Computed values

| Formula | Space group | Functional | Total magnetic moment per atom [μB/atom] |
|---|---|---|---|
| CoNiCu | P3m1 | optB88-vdW | 0.7 |